Computed values

compound  symmetry  case  functional  remark  result
8-formula-unit CaTiO3 perovskite supercell with 6 Sn substituted for Ti  -  SG P21, 1 SQS cell, unstressed  r2SCAN+rVV10  not checked against measurements  Sn effective coordination number 6; largest deviation of Sn from its ideal lattice site 0.02 angstrom; mean bond distance around Ti 1.961 angstrom; shortest nearest-neighbour bond length at Ti sites 1.863 angstrom; Ti effective coordination number 5.7; largest deviation of Ti from its ideal lattice site 0.10 angstrom
cubic tantalum carbide  Fm-3m  diffusion of interstitial W  optB86b-vdW on r2SCAN geometries  not checked against measurements  migration energy for three-dimensional diffusion 0.54 eV; dissolution energy of W at the rate-limiting saddle point (reference: bulk tungsten) 11.98 eV
intermediate of the gas-phase ligand exchange Ru(MeCp)2 + AlH3 → RuH(MeCp) + AlH2(MeCp)  -  total spin 0, having both the existing and the new bonds  ωB97X-D3(BJ)  -  ΔS(298 K, 1 bar) relative to separated reactants -152.1 J/(mol K); Ru···Al separation in the additional bonding contact between the reactants 2.38 angstrom; order of the additional ruthenium-aluminum bond between the two reacting species from Mayer analysis 0.58; Ru···H separation in the additional bonding contact between the reactants 1.69 angstrom; order of the additional ruthenium-hydrogen bond between the two reacting species from Mayer analysis 0.46; overall charge on the first reactant's atoms by Hirshfeld (stockholder) partitioning 0.00 e
clean Ru(0001)  -  surface Ru atom (bonded to 9 Ru, and to N and Si of the adsorbate; level with the adsorbate-free surface's top heavy atom) beside reacted SiH3(NEt2) (split into C4H10NSi (on Ru) and 3 × H (on Ru)), adsorbed at a surface density of 0.99 × 10¹⁴ per cm²  r2SCAN+rVV10  other products may be lower  min. Ru-Ru bond distance 2.60 angstrom; maximum Ru–Ru bond length 2.75 angstrom; surface–adsorbate Ru–N bond length 2.22 angstrom; surface–adsorbate Ru–Si bond length 2.67 angstrom
second transition state in the aqueous cleavage of the Si-O bond of Si(OH)2(O⁻)-OSiH3 (a cluster model of SiO2 in an alkali) by HF with H3O⁺  -  3 further explicit waters, etchant at 1 mol/L, its parts already together, associative path; at this point: H transfer  ωB97M-V/SMD//B3LYP-D4  -  Wiberg index of the scissile Si–O bond to the leaving group 0.40; IAO partial charge of the central Si 1.91 e; q_IAO(leaving O) -0.91 e
amorphous SiO2 with 4.1 OH per nm²  -  reaction O-H* + MoCp2H2 → O-MoH(C5H5)2* + H2 (MoCp2H2 = bis(cyclopentadienyl)dihydridomolybdenum) at a full inhibitor layer of bis(dimethylamino)dimethylsilane (bound by SiMe2(NMe2)2 + H* → SiC4H12N* + C2H7N; 2.1 per nm²), less one molecule per cell,, 1.45 nm² cell, gas at 10 Pa  transition-state theory on rev-vdW-DF2//r2SCAN+rVV10  not checked against measurements; a spectator ligand has slipped on or left its metal; includes a rearrangement of the surface; one patch of a glass that a learned potential made; the reference layer relaxed to a lower form; the slab has a lower form; with estimated vibrations  activation energy for reaction out of the adsorbed state from the Arrhenius equation at 250 °C 2.58 eV; log k (base 10, k in s⁻¹) for the surface reaction from the adsorbed state at 250 °C -12.2; log10 of the reverse rate constant in s⁻¹ at 250 °C -9.7; log10 of the reaction probability at 250 °C -23.7
amorphous InGaZnO4 of low density (4.75 g/cm³)  -  In atom (bonded to 4 O and 1 H; to 5 O without the defect; 2.07 Å from the defect) at an O vacancy holding two H (charge 0; as two H on metals; the missing O was bonded to 2 In, 1 Ga and 1 Zn; nearest metals Zn at 2.0 Å, Ga at 2.4 Å, In at 2.5 Å, In at 2.5 Å and Ga at 3.3 Å)  r²SCAN  not checked against measurements; a learned potential made the glass; with the core hole its sign may differ  initial-state In 1s core-level shift (CLS) from the mean In binding energy in the defect-free film 0.19 eV; initial-state In 1s core-level binding energy shift relative to the same atom in the defect-free structure 0.21 eV
Σ = 3 (55-7)/(-1-13) asymmetrical tilt boundary about [1-10] in silicon with the diamond cubic structure  -  -  PBEsol  not checked against measurements; a lower structure may exist; may not be converged; the boundary was relaxed in a higher electronic state  W_sep (work of separation) 2.33 J/m2